Simulation summary

## wurtzite beryllia (P6_3mc, hexagonal), Cl_i center
r2SCAN results
shortest Cl–O separation, defect charge +2: 1.55 Å

## surface reaction Mo(C6H6)(CO)3_ads → Mo(C6H6)(CO)2_ads + CO_ads on Mo(110) with an O precoverage of 11.4 × 10¹⁴ atoms/cm², supercell area of 1.75 nm²
harmonic transition-state theory on r²SCAN+rVV10//rev-vdW-DF2 results
remark: the same calculation in rev-vdW-DF2 missed its lab check on clean surfaces' barriers; the layer has a lower arrangement that the search missed; the layer rearranges into a higher form than its reference, and a lower one may exist
log10 of the reactive sticking probability at 300 °C, assuming no blocking by the layer: 0.0

## F-decorated dangling bond on an As atom bonded to two Ga and one In near the interface between Al2O3 and the In0.5Ga0.5As(110) substrate, distance into In0.5Ga0.5As from interface 1: 0.6 Å (upper (110) face of In0.5Ga0.5As, Al2O3 overlayer)
HISS results
remark: one site in one model; shallow levels aren't counted; a lower structure may be missing; the passivant doesn't stay bonded at the defect; the defect moves or rebonds away from this site
stable charge state at the VBM of In0.5Ga0.5As: 0.00 e
most stable defect charge when the Fermi energy is at the bottom of the In0.5Ga0.5As conduction band: -2 e

## β-Si3N4(0001) covered with NH2 (6.0 nm⁻²) and NH (6.0 nm⁻²), band of the antisymmetric N-H stretch of weakly hydrogen-bonded NH2 bonded to Si (2 modes per cell) at the reacting site after the step N-H* + Si(nPr)Cl3 → N-Si(nPr)Cl2* + HCl, 1.5 nm² surface cell
PBEsol results
remark: not checked against measurements; the product may have lower forms
infrared intensity I_⊥ (per cell, field perpendicular to the surface plane): 40 km/mol

## Os (osmium) (P6_3/mmc, hexagonal), unsupported 1.1-nm-thick nanosheet with (11-20) faces, made, 8-monolayer film, J ∥ [1-100], 300 K
PBEsol + non-self-consistent spin-orbit coupling on rescaled r²SCAN geometries results
remark: not checked against measurements; the relaxation wasn't fully converged; functionals differ widely on its moments
ballistic conductance per unit width: 7.19 G₀/nm
area-normalized ballistic conductance: 0.510 ×10¹⁵ S/m²
ratio of ballistic conductance per cross-sectional area to that of the bulk: 0.467
conductivity relative to bulk at the same constant relaxation time: 0.123

## InGaZnO4 in a low-density amorphous state at 5.53 g/cm³, Zn atom (bonded to 4 O; to 3 O without the defect; 2.54 Å from the defect) at interstitial H (charge -1; as a hydroxyl; nearest metals Zn at 2.5 Å, Zn at 2.5 Å, In at 2.6 Å, Ga at 2.7 Å and Ga at 2.9 Å)
HSE06 on r²SCAN geometries results
remark: such values missed their lab check; a learned potential made the glass; metals trap two of the electrons, and in HSE06 such forms are almost never as stable as charge +1
⁶⁷Zn quadrupole coupling C_Q (eQV_zz/h): -33.5 MHz

## Ga2O3(010) (β phase, bare surface), reaction Ga* + CH3COOH(g) → Ga(CH3COO)* + H* (on O) at a top Ga atom (originally bonded to 3 O), 1.37 nm² supercell
rev-vdW-DF2//r²SCAN+rVV10 results
remark: not checked against measurements; the surface is metastable, as it has a lower form
ligand-uptake reaction energy: -3.11 eV

## rock salt Ga0.75Sc0.25N with La on 4.17% of the cation sites, stress-free, one quasi-random Ga34Sc12La2N48 cell
r²SCAN+rVV10 results
effective coordination number around N: 4.4
average bond length of N: 2.069 Å

## the gas-phase reaction MoOF4 + SiF(OH)(OSiH3)2 → Mo(OSiF(OSiH3)2)(OH)F4, second reactant: a molecular model of a silanol beside a fluoride; surface modeled: silica
transition-state theory with Eckart tunneling on PW6B95-D3(BJ)//ωB97X-D3(BJ) results
remark: not checked against measurements
common logarithm of the high-pressure limiting rate coefficient in cm³ molecule⁻¹ s⁻¹ at 100 °C: -27.8
common logarithm of the high-pressure limiting rate coefficient in cm³ molecule⁻¹ s⁻¹ at 200 °C: -25.5
common logarithm of the high-pressure limiting rate coefficient in cm³ molecule⁻¹ s⁻¹ at 300 °C: -24.0
common logarithm of the high-pressure limiting rate coefficient in cm³ molecule⁻¹ s⁻¹ at 400 °C: -22.9

## monoclinic zirconium dioxide (P2_1/c, monoclinic), Si_Zr–H_i center, charge-state-specific ground-state geometry
DD-r²SCAN results
remark: not checked against measurements
defect relaxation volume in charge state -1 at E_F = E_VBM: 10.7 Å³
defect relaxation volume in charge state -1 at E_F = E_CBM: 10.4 Å³
biaxial strain coefficient of the formation energy ((001) plane, tensile strain positive) in charge state -1, Fermi energy at the valence-band maximum: -93 meV/%
strain derivative of the defect formation energy under uniaxial tension along [100], charge state -1, Fermi level at the VBM: -114 meV/%

## an O vacancy holding two H in amorphous In-Ga-Zn oxide (In:Ga:Zn = 2:1:3)
HSE06 (relaxed in HSE06) results
remark: a learned potential made the glass; not checked against measurements; a larger cell would probably lower r2SCAN's barrier at some sites
RMS deviation from the site average of the lowest one-jump barrier in charge state 0, from two M–H to one M–H and one OH (M = metal): 0.36 eV

## gas-phase electron-impact dissociative ionization e + NbH4 → NbH3⁺ + H + 2e
PBE0-D3(BJ)//ωB97X-D3(BJ) results
remark: not checked against measurements
E_th (thermochemical, 0 K): 10.69 eV

## gas-phase dissociative electron attachment e⁻ + isoprene → CH2CHCCH2 + CH3⁻, parent molecule: 2-methyl-1,3-butadiene
PBE0-D3(BJ)//ωB97X-D3(BJ) results
remark: not checked against measurements
E_th (thermochemical, 0 K): 3.77 eV

## cristobalite-like germanium diselenide (I-42d, tetragonal), Mg_Ge center
r²SCAN+rVV10 with HSE06 band edges + a polaron self-interaction correction results
remark: a charge may not be stable
trap level E_t − E_v (0/-): 0.91 eV
trap depth E_c − E_t (0/-): 1.47 eV
trap level E_t − E_v (-/2-): 0.92 eV
trap depth E_c − E_t (-/2-): 1.45 eV

## an isolated pair of neutral He and Al atoms, lowest electronic state found
scalar-relativistic r²SCAN results
HOMO energy at 0.05 Å: -6.71 eV
HOMO energy at 0.07 Å: -6.61 eV
HOMO energy at 0.1 Å: -6.42 eV
HOMO energy at 0.125 Å: -6.27 eV
HOMO energy at 0.15 Å: -6.17 eV
HOMO energy at 0.2 Å: -6.07 eV

## amorphous In-Ga-Zn oxide (In:Ga:Zn = 3:1:2), In atom (neighbours O at 2.08, 2.10, 2.13, 2.21, 2.35 and 2.56 Å; nearest metal Zn at 3.08 Å; 3.9 Å from the defect) at interstitial H (charge 0; as H on metal; nearest metals Zn at 1.7 Å, Zn at 1.9 Å, Zn at 2.7 Å, In at 3.0 Å and Zn at 3.1 Å)
HSE06 on r²SCAN geometries results
remark: a learned potential made the glass; the structure isn't a minimum in HSE06; this method's Ga and In couplings were 30 to 70% too small in two measured radicals; the isotropic part lacks core polarization; this form is never the stable one in HSE06
¹¹⁵In isotropic hyperfine coupling constant: 55.5 MHz
principal hyperfine parameter A_ii of ¹¹⁵In (smallest in magnitude): 50.1 MHz
principal value of A(¹¹⁵In) with the second-largest magnitude: 50.5 MHz
¹¹⁵In HFCC (largest-magnitude principal component): 66.0 MHz

## the reaction Ru(CH2CHCHCH2)(PhEt)* + O* → Ru(cyclo[C(CH2CH2)CHCHCHCHCH])(CH2CHCHCH2)* + OH* on Ru(10-15), PhEt: ethylbenzene
harmonic transition-state theory on optB88-vdW//rev-vdW-DF2 results
remark: the same calculation in rev-vdW-DF2 missed its lab check on barriers; only an estimate, as no saddle converged; further bonds break past the saddle
log10 k_fwd (s⁻¹ per site, unit coverages) at 200 °C: -5.5
log10 k_fwd (s⁻¹ per site, unit coverages) at 300 °C: -2.4
log10 k_fwd (s⁻¹ per site, unit coverages) at 400 °C: -0.2

## CO loss from RhCl(CO)2* to give RhCl(CO)* and CO* on Rh(111) with a pre-existing adlayer of 7.9 CO per nm², supercell area of 1.01 nm²
harmonic transition-state theory on optB88-vdW//rev-vdW-DF2 results
remark: the same calculation in rev-vdW-DF2 missed its lab check on clean surfaces' barriers; any barrier to entering the layer is left out; may be too fast, as any rise to the separated fragments isn't counted
log10 of the reactive sticking probability at 300 °C, assuming no blocking by the layer: 0.0

## gas-phase electron-impact dissociative ionization RhF2Cl + e⁻ → Cl⁺ + RhF2 + 2e⁻
ωB97M-V//ωB97X-D3(BJ) results
remark: not checked against measurements
E_th (thermochemical, 0 K): 14.84 eV

## amorphous 2:1:2 indium-gallium-zinc oxide, O atom (bonded to 3 In and 1 Zn at 1.89 to 2.29 Å), sample 1, generated by quenching, no defect introduced
r²SCAN with semicore states results
remark: such values missed their lab check; a learned potential made the glass; the sign means little, as η is near 1
NQCC C_Q for ¹⁷O: 1.33 MHz

## clean (0001) surface of cobalt, surface Co atom (bonded to 9 Co, and to F of the adsorbate; 0.1 Å above the adsorbate-free surface's top heavy atom; one of 5 alike) beside the adsorbed product of the step MoF6 → MoF5* + F*, at a coverage of 1.19/nm²
PBEsol ΔSCF on r²SCAN+rVV10 geometries results
remark: its lab check passed, but had no case like this; the product may have lower forms; about the mean of a spin-split line
XPS chemical shift of Co 2p3/2 from the substrate component: -0.12 eV

## aqueous-phase ligand exchange between [Hf(HPO4)(OH)2(H2O)3] and H3PO4 yielding [Hf(HPO4)(H2PO4)(OH)(H2O)3] + H2O, ligand, in any protonation state: phosphate
PBE0-D3(BJ)/SMD//B3LYP-D4 with 12 explicit outer waters results
remark: not checked against measurements, and ωB97M-V/SMD's mean absolute error on binding constants is 1.8 log units
decimal logarithm of the equilibrium constant K at 25 °C: 4.5

## isolated neutral Zr–Pd atom pair, lowest-energy spin-unrestricted solution found
scalar-relativistic r²SCAN results
number of excess majority-spin electrons at a distance of 1 Å: 2
number of excess majority-spin electrons at a distance of 1.1 Å: 2
number of excess majority-spin electrons at a distance of 1.2 Å: 2
number of excess majority-spin electrons at a distance of 1.3 Å: 2
number of excess majority-spin electrons at a distance of 1.4 Å: 2
number of excess majority-spin electrons at a distance of 1.5 Å: 2

## one adsorbed Ag atom on an Ti(0001) substrate
PBEsol results
remark: the same calculation in r2SCAN+rVV10 missed its lab check on barriers; the program warned about an electronic state
E_d (hopping, easiest direction): 0.044 eV